* amorphous SiO2 after drying, with exposed, strained Si and a free OH coverage of 1.4 per nm², GeH4 adsorbed, 1.45 nm² surface unit cell: rev-vdW-DF2//r2SCAN+rVV10 (remark: not checked against measurements; one patch of a glass that a learned potential made; the slab has a lower form) energy of molecular adsorption, with negative values meaning bound -0.28 eV